Computed values

With HSE06, we obtain for Mo incorporated on the Sn sublattice in kesterite CZTS (substitution level 1/5) a theoretical widest band gap in the vicinity of the Fermi level of 1.472 eV, a theoretical energy gap between occupied and unoccupied states of 1.472 eV, a net magnetic moment of the simulation cell (spin only) of 2 μ_B and a maximum local spin moment of 1.389 μ_B.